r2SCAN gives ScTiFeSi2 (space group C2/m) a density ρ of 4.51 g/cm3, an E_hull (compound itself excluded from the hull) of 93 meV per atom, an E_coh of 5.19 eV atom⁻¹ and a Fermi-level density of states of 0.66 per eV per atom.
r2SCAN gives MnTbSi (space group P4/nmm, No. 129) a density ρ of 6.91 g/cm3, an E_hull (compound itself excluded from the hull) of -14 meV per atom and a Fermi-level density of states of 0.41 per eV per atom.
r2SCAN+D4 gives P4O6S2 (space group C2/c, No. 15) a density ρ of 2.18 g/cm3 and an E_hull (compound itself excluded from the hull) of 94 meV per atom.
PBE predicts that NaK2BP2 (space group C2/m, No. 12) has a density ρ of 1.74 g/cm3, an E_hull (compound itself excluded from the hull) of -8 meV per atom and an E_coh of 3.08 eV atom⁻¹.
r2SCAN+rVV10 predicts that KLaGeSe4 (space group P21) has a density ρ of 4.57 g/cm3, an E_hull (compound itself excluded from the hull) of -28 meV per atom and an E_coh of 4.24 eV atom⁻¹.
r2SCAN predicts that LuRu2 (space group P63/mmc) has a density ρ of 12.29 g/cm3, an E_hull (compound itself excluded from the hull) of -95 meV per atom, an E_coh of 6.03 eV atom⁻¹ and a Fermi-level density of states of 1.00 per eV per atom.
r2SCAN predicts that InMgF3 (space group Pm-3m, No. 221) has a density ρ of 4.82 g/cm3, an E_hull (compound itself excluded from the hull) of 95 meV per atom and an E_coh of 4.30 eV atom⁻¹.
r2SCAN+U+rVV10 predicts that FeBiTlO3Cl (space group P4/nmm, No. 129) has a density ρ of 7.74 g/cm3 and an E_hull (compound itself excluded from the hull) of 92 meV per atom.
r2SCAN+rVV10 gives vanadium diiodide (space group Pnma, No. 62) a density ρ of 5.36 g/cm3, an E_hull (compound itself excluded from the hull) of 38 meV per atom and an E_coh of 3.43 eV atom⁻¹. When VI2 (P-3m1) is measured, the cohesive energy is 3.4 eV per atom (heats of formation). When VI2 (hexagonal, P-3m1) is measured, the density is 5000 kg/m³.
r2SCAN gives Fe2SrNaO6 (space group P4/mmm, No. 123) a density ρ of 4.96 g/cm3, an E_hull (compound itself excluded from the hull) of 74 meV per atom, an E_coh of 4.74 eV atom⁻¹ and a Fermi-level density of states of 0.26 per eV per atom.
r2SCAN+U predicts that Mn5LiO6 (space group C222, No. 21) has a density ρ of 4.27 g/cm3 and an E_hull (compound itself excluded from the hull) of 89 meV per atom.
r2SCAN gives Na2Li2HgAs2 (space group P63/mmc) (no spin) a density ρ of 3.97 g/cm3 and an E_coh of 2.18 eV atom⁻¹.
r2SCAN gives NiAg2F6 (space group P21/c, No. 14) a density ρ of 5.36 g/cm3, an E_hull (compound itself excluded from the hull) of 23 meV per atom, an E_coh of 3.35 eV atom⁻¹ and a Fermi-level density of states of 0.15 per eV per atom.
r2SCAN+U gives OsFeO4 (space group P2/c, No. 13) a density ρ of 8.16 g/cm3 and an E_hull (compound itself excluded from the hull) of 12 meV per atom.
r2SCAN predicts that SnCuAu2 (space group P63/mmc, No. 194) has a density ρ of 12.93 g/cm3, an E_coh of 3.49 eV atom⁻¹ and a Fermi-level density of states of 0.314 per eV per atom.
r2SCAN+rVV10 predicts that BeNiV2Si2 (space group P-4m2, No. 115) has a density ρ of 5.41 g/cm3, an E_hull (compound itself excluded from the hull) of -1 meV per atom, an E_coh of 5.26 eV atom⁻¹ and a Fermi-level density of states of 0.16 per eV per atom.
r2SCAN+rVV10 predicts that CrAsO3 (space group P6322) has a density ρ of 4.51 g/cm3, an E_hull (compound itself excluded from the hull) of -4 meV per atom and an E_coh of 4.97 eV atom⁻¹.
r2SCAN predicts that RuBaH8 (space group P4/nnc, No. 126) has a density ρ of 3.92 g/cm3, an E_hull (compound itself excluded from the hull) of -26 meV per atom and an E_coh of 3.03 eV atom⁻¹.
r2SCAN gives Li4Pt5O12 (space group P2/m) a density ρ of 8.65 g/cm3, an E_hull (compound itself excluded from the hull) of 75 meV per atom and an E_coh of 4.33 eV atom⁻¹.
r2SCAN+U gives ThCeBr7 (space group R3m, No. 160) a density ρ of 5.22 g/cm3 and an E_hull (compound itself excluded from the hull) of 85 meV per atom.
r2SCAN predicts that BaSb2 (space group P21/m, No. 11) has a density ρ of 5.82 g/cm3, an E_hull (compound itself excluded from the hull) of -2 meV per atom, an E_coh of 3.27 eV atom⁻¹ and a Fermi-level density of states of 0.07 per eV per atom.
r2SCAN+U gives Co2Cs5F12 (space group P2/m, No. 10) a density ρ of 4.36 g/cm3.
r2SCAN gives Ru2Tc4Ca3Si6 (space group I4/mmm, No. 139) a density ρ of 5.67 g/cm3, an E_hull (compound itself excluded from the hull) of 18 meV per atom, an E_coh of 5.37 eV atom⁻¹ and a Fermi-level density of states of 0.46 per eV per atom.
r2SCAN gives PaNSe (space group P4/nmm, No. 129) a density ρ of 10.11 g/cm3, an E_hull (compound itself excluded from the hull) of -218 meV per atom and an E_coh of 6.58 eV atom⁻¹.